DFT results

Crystal, Symmetry, Case, Functional, Remark, Result
gas-phase formation of GeCl2F2 and HCl from GeCl3F and HF by protonolysis, -, -, transition-state theory with Eckart tunneling on PBE0-D3(BJ)//ωB97X-D3(BJ), the same calculation in ωB97M-V missed its lab check on rates, "log10 of the rate constant in cm³ molecule⁻¹ s⁻¹ (100 °C, high-pressure limit) -26.7; log10 of the rate constant in cm³ molecule⁻¹ s⁻¹ (200 °C, high-pressure limit) -23.8; log10 of the rate constant in cm³ molecule⁻¹ s⁻¹ (300 °C, high-pressure limit) -22.0; log10 of the rate constant in cm³ molecule⁻¹ s⁻¹ (400 °C, high-pressure limit) -20.7"
reaction HF* → F* + H* on Si-terminated MnP-type RhSi(011) (axes b < a < c) precovered with 10.1 F per nm², -, 1.58 nm² cell, harmonic transition-state theory on RPBE//rev-vdW-DF2, "the layer has a lower arrangement that the search missed; the surface itself rearranges; counts from the reactant's rearranged layer; the top may be too high, as its layer is in a higher form than the reactant's; may include a further rebuilding of the surface; any barrier to entering the layer is left out", "log10 of the reaction probability per collision from the gas (300 °C, if the layer doesn't block it) -6.4"
ordered Hf0.5Zr0.5O2, No. 7, "native oxygen interstitial next to tantalum at the hafnium position (O_i–Ta_Hf), polar orthorhombic phase, Hf and Zr in alternate (001) planes, charge -2, spin 1/2, about C1 symmetry, nucleus: Ta with 8 O at 2.00 to 2.65 Å, part of the defect and with the most spin", PBEsol on HSE06 geometries, "transition-metal guests' couplings missed their lab check; much of the isotropic part may be the PAW potential's error; the PAW potential made test molecules' isotropic parts too large; the orbital term is left out, and may be large; the isotropic part lacks core polarization", isotropic ¹⁸¹Ta hyperfine coupling a -193 MHz
Si vacancy close to the SiO2/strained Si0.75Ge0.25(110) interface (in-plane lattice constant of Si), -, "2.6 Å into the Si0.75Ge0.25 from interface 2, at a site bonded to 2 Ge + 2 Si, Fermi level at the VBM of Si0.75Ge0.25, against Si", HISS, one site in one model; not checked against measurements, formation energy (charge -1) 4.74 eV; formation energy (charge -2) 5.90 eV
monoclinic indium gallium zinc oxide, No. 10, "nitrogen at the oxygen position next to magnesium at the zinc position (N_O–Mg_Zn), with its cations ordered, on the O site with 2 Ga + 2 Zn neighbours at a mean 1.99 Å, net spin 1 μB at charge +2 and 0 μB at charge +1, in a metastable form at charge +1", HISS, one charge is never the lowest (negative U); the pair isn't bound at some charges; this method missed its lab check, transition level above valence band (+2/+1) 2.06 eV; transition level below conduction band (+2/+1) 1.98 eV
"amorphous multicomponent oxide with In, Ga and Zn cations in a mole ratio of 1:2:1", -, "In atom (with a share of the trapped electrons; neighbours O at 2.17, 2.26, 2.27 and 2.43 Å; nearest metal Zn at 2.80 Å; 1.64 Å from the defect) at an O vacancy (charge 0; the missing O was bonded to 1 In and 2 Zn; nearest metals Zn at 1.6 Å, In at 1.6 Å, Zn at 1.9 Å, Ga at 3.4 Å and Ga at 3.6 Å)", LAK ΔSCF on r2SCAN geometries, not checked against measurements; a learned potential made the glass, core-level In 3d binding-energy shift (relative to its element's mean in the defect-free film) -0.20 eV
"hydroxylated (101) surface of α-cristobalite SiO2, 4.9 OH nm⁻², all single silanols", -, "reaction O-Sb(OEt)2* + H2S → O-Sb(OEt)(SH)* + EtOH (co-reactant's ligand exchange; following O-H* + Sb(OEt)3 → O-Sb(OEt)2* + EtOH; the grafted Sb is bonded to one O of the surface), 1.63 nm² cell", r2SCAN+rVV10, not checked against measurements, "adsorption energy before reaction (negative if bound) -0.44 eV; reaction energy (from the separated reactants to the separated products) 0.03 eV; reaction energy (from the separated reactants to the adsorbed products, before desorption) -0.10 eV; desorption energy of the gaseous product 0.13 eV"
amorphous indium gallium oxide with an atomic In:Ga ratio of 2:1, -, "O atom (bonded to 3 Ga; 2.70 Å from the defect) at an O vacancy holding one H (charge +1; as H on metal; the missing O was bonded to 2 In and 2 Ga; nearest metals Ga at 1.8 Å, Ga at 2.6 Å, In at 2.7 Å, Ga at 3.5 Å and Ga at 3.5 Å)", HSE06 on r2SCAN geometries, such values missed their lab check; a learned potential made the glass; includes a lasting rearrangement of the glass, quadrupole coupling C_Q of ¹⁷O 5.19 MHz